Within HSE06-D3(BJ)//r2SCAN+rVV10, the reaction Cl* + H* → HCl(g) (recombinative desorption) at two neighbouring top atoms (C-Cl and C-H) on otherwise H-saturated 4H-SiC(000$\bar{1}$) (A = 0.98 nm² per surface cell) (remark: not checked against measurements) is found to have a reaction energy with products at infinite separation of 3.69 eV. The etch step (*O)3HfF + HF(g) + H2O(g) → (*O)2HfF2···*OH + H2O(g) (HF adding across the Hf-O back bond, with H2O as the proton's relay; Hf in place of the reacting Si atom) on α-cristobalite SiO$_{2}$(101) surface with 4.9 single silanols/nm² (simulation cell of 1.63 nm²) was studied in r2SCAN+rVV10 (remark: not checked against measurements), where its reaction energy ΔE$_{r}$ (free reactants → free products) equals -1.07 eV, its net energy change from separated reactants to separated products at the best site located equals -1.40 eV and its reaction energy from separated reactants to adsorbed products equals -1.94 eV. Within r2SCAN+rVV10, the reaction MoCl5 → MoCl5* (between the inhibitors) at a full inhibitor layer of 1-hexyne (bound by BuCCH → C6H9* + ½ H2; 5.9 per nm²), less one molecule per cell, on clean Mo(110) (A = 1.54 nm² per cell) (remark: not checked against measurements) is found to have a reaction energy before product desorption, relative to the separated reactants of -1.89 eV. The reaction [C4H9O3P]H* + Ru(EtCp)2 → [C4H9O3P]Ru(EtCp)* + EtCpH (Ru(EtCp)2 = bis(ethylcyclopentadienyl)ruthenium) at a full inhibitor layer of butylphosphonic acid (bound by BuPO3H2 + OH* → PC4H10O3* + H2O; 4.7 per nm²), less one molecule per cell, on amorphous Ta2O5 with 4.7 OH per nm² (1.27 nm² cell) was studied in rev-vdW-DF2//r2SCAN+rVV10 (remark: not checked against measurements; one patch of a glass that a learned potential made; the reference layer relaxed to a lower form; the slab has a lower form), where its reaction energy before product desorption, relative to the separated reactants equals 0.41 eV. Within optB88-vdW//rev-vdW-DF2, loss of one H atom from adsorbed AlH$_{3}$F to the surface, forming AlH$_{2}$F* and H*, on Al-terminated RuAl(100) (remark: this method puts whole depositions too far uphill) is found to have a reaction energy for separately adsorbed reactants and products of 0.54 eV. SiH$_{2}$CH$_{2}$CHCH$_{2}$* decomposition to CH$_{2}$CHCH$_{2}$* + SiH$_{2}$* on an Si-terminated MnP-type RhSi(011) slab with axes labelled so that b < a < c was studied in r2SCAN+rVV10//rev-vdW-DF2 (remark: not checked against measurements), where its reaction energy for separately adsorbed reactants and products equals 0.13 eV. The etch step CH2F2(g) → CH2F (on 1 Si) + F (on 1 Si) (CH2F2 breaking its C-F bond) on Si(100) (clean, p(2×2), buckled dimers) (simulation cell of 1.18 nm²) was studied in HSE06-D3(BJ)//r2SCAN+rVV10 (remark: not checked against measurements; its electronic state is in doubt), where its energy of reaction (infinitely separated reactants to product) equals -2.90 eV. the reaction BC* → B* + C* on Si-terminated C54-TiSi2(111) was studied in r2SCAN+rVV10//rev-vdW-DF2 (remark: not checked against measurements; the surface itself rearranges), where its reaction energy for separately adsorbed reactants and products equals 0.40 eV.